Simulation summary

Ta2VCrCo2 (C2/m); optB88-vdW; density of electronic states g(E) within roughly 0.2 eV on either side of the Fermi level 1.411 states/eV per atom